{"formula": "Sn substituting for Al at the Σ5 (310)[001] symmetric tilt grain boundary in CsCl-type IrAl", "case": "one solute atom per 0.85 nm²", "xc": "r2SCAN", "remark": "not checked against measurements", "energy of the solute at its most stable segregation site minus that on a substitutional site in bulk IrAl [eV]": -2.02}